First-principles data

crystal; symmetry; system; experiment; functional; remark; total magnetic moment per atom [μB per atom]
tetragonal TiCoCu intermetallic; I4mm, #107; pressurized to 2.5 GPa; -; PBEsol; -; 0.10
U2Pd2Sn; P4/mbm; -; -; PBEsol+SOC; -; 0.67
tetragonal AsCdGdO; P4/nmm, #129; (001)-plane biaxial strain: -1.6%; -; HSE06; -; 1.75
Fe2PtCo2Ni2; C2/m; on the lattice of Fe2PtPd2Ni2; -; PBEsol; -; 1.54
monoclinic rhodium manganese nickel selenide (RhMnNi2Se8); C2/m, #12; pressurized to 2 GPa; -; r²SCAN+rVV10; not the ground state; 0.23
FeSi; P6/mmm; -; FeSi (phase not stated): saturation moment per atom = 0.1 μB (5 K, disordered alloy, per Fe atom, magnetisation measurements); MS2; -; 0.67
Mn2FePd9; P-3m1; -; -; PBEsol; -; 1.11
rhombohedral CNiO3; R-3c, #167; -; -; r2SCAN; not the ground state; 0.40
orthorhombic Nb3Co3Pt2 intermetallic; Pmm2, #25; at the lattice parameters of Mo3Co3Pt2; -; EV93; -; 0.42
hexagonal VZnGa intermetallic; P63/mmc, #194; pressurized to 1.5 GPa; -; PBEsol+D3(BJ)-ATM; -; 0.32
β-BiFeO3; Pnma, #62; pressurized to 6 GPa; BiFeO3 (perovskite): saturation moment per atom = 0.01 μB (in a saturating field, 5 K, weak ferromagnetism of canted antiferromagnet, epitaxial film, SQUID magnetometry); PBEsol; not the ground state; 0.58
monoclinic PdPt2Ni8 intermetallic; C2/m, #12; -; -; PBEsol; -; 0.58
monoclinic CeK3P2S8; P21/c, #14; -; -; PBEsol+SOC; -; 0.07
tetragonal cobalt aluminum germanide (CoAlGe); P4/nmm, #129; -; -; r2SCAN; -; 0.20
orthorhombic vanadium phosphide (V5P6); Cmmm, #65; -; -; r2SCAN; -; 0.12
tetragonal Sc3CoPt2 intermetallic; P4/mmm, #123; -; -; OFR2; -; 0.14